Computed values

HSE06 predicts that La2OS2 (space group P2_1/c) has a heat of formation of -2.89 eV per atom.
r2SCAN predicts that Cu4CdZnSi2S8 (space group P-42m) has a heat of formation of -0.65 eV per atom.
r2SCANh gives CuGaSeS (space group I212121) a heat of formation of -0.69 eV per atom.
r2SCAN predicts that HfP (space group Fm-3m) has a heat of formation of -1.36 eV per atom.
r2SCAN gives CaIr2GaGe (space group P4/nmm) a heat of formation of -0.73 eV per atom.
r2SCAN+rVV10 gives NaNbO2F2 (space group P2_1/c) a heat of formation of -3.14 eV per atom.
r2SCAN predicts that Nb3PN (space group Cmcm) has a heat of formation of -1.05 eV per atom.
r2SCAN+rVV10 predicts that LaCu2Al4Si (space group Pmm2) has a heat of formation of -0.36 eV per atom.
r2SCAN+rVV10 gives wurtzite MgS (space group P63mc) a heat of formation of -1.65 eV per atom. Experiment gives MgS (Fm-3m) a formation enthalpy of -84.39 kcal/mol (298 K).
r2SCAN+rVV10 gives NaGe2N3 (space group Cmc21) a heat of formation of -0.40 eV per atom.
r2SCAN predicts that Mn2Rh (space group I4/mmm) has a heat of formation of -0.40 eV per atom.
r2SCAN+rVV10 predicts that NASICON-type AgZr2(PO4)3 has a heat of formation of -2.77 eV per atom.